First-principles data

Ni5Ga2Si [I4/mmm], (100) surface, 7.3 Å film by HSE06 => density of states within about 0.2 eV of the Fermi level 0.350 states/eV per atom